LiCaPtIn [F-43m] was studied in r²SCAN, where its density equals 7.58 g/cm³, its energy above competing phases equals 68 meV/atom, its cohesive energy equals 3.62 eV/atom and its states at Fermi level equals 0.52 per eV per atom.

Within r²SCAN, YCo [Pnma] is found to have a net magnetic moment of 0.00 μB/atom. Experimentally, YCo (amorphous) has a saturation moment per atom of 0.3 μB (film, 4.2 K).

Within HSE06, Ba2Ge3SiO10 [P21] (carriers: electrons) is found to have an electron mass in HSE06, in the lightest direction of 0.48 mₑ, an electron mass in HSE06, in the heaviest direction of 0.51 mₑ, an assured density-of-states mass of the electrons in HSE06 of 0.48 mₑ, a complexity factor of the electrons in HSE06 of 1, an assured complexity factor of the electrons in HSE06 of 1 and a least vertical distance from the electrons' band to the next, near its edge, in HSE06 of 0.65 eV.

the (111) TaS surface [P4/nmm] was studied in r2SCAN+rVV10, where its surface energy equals 0.47 J/m2.